Computed values

crystal; case; theory; remark; electron-impact ionization rate coefficient (Maxwellian electrons, kT = 2 eV) [m³/s]; electron-impact ionization rate coefficient (Maxwellian electrons, kT = 3 eV) [m³/s]; electron-impact ionization rate coefficient (Maxwellian electrons, kT = 5 eV) [m³/s]; electron-impact ionization rate coefficient (Maxwellian electrons, kT = 10 eV) [m³/s]
gaseous As(OH)2; name: dihydroxoarsenic; binary-encounter-Bethe (BEB) theory on Hartree-Fock orbitals with an ωB97M-V threshold; not checked against measurements; 3.3e-16; 1.9e-15; 1e-14; 4.8e-14
gaseous CF2ClCF2Cl; name: 1,2-dichlorotetrafluoroethane; binary-encounter-Bethe (BEB) theory on Hartree-Fock orbitals with an ωB97M-V threshold; not checked against measurements; 6.4e-17; 8.2e-16; 7.7e-15; 5.5e-14
gaseous SiH(NsBu2); name: (di-sec-butylamido)hydridosilicon; binary-encounter-Bethe (BEB) theory on Hartree-Fock orbitals with an ωB97M-V threshold; not checked against measurements; 8.9e-16; 6e-15; 3.6e-14; 1.8e-13
gaseous Ti(NMe2); name: (dimethylamido)titanium; binary-encounter-Bethe (BEB) theory on Hartree-Fock orbitals with an ωB97M-V threshold; "not checked against measurements; Hartree-Fock's electronic state may differ from DFT's; a ground state's spin is unsure"; 2.1e-15; 8.6e-15; 3.3e-14; 1.2e-13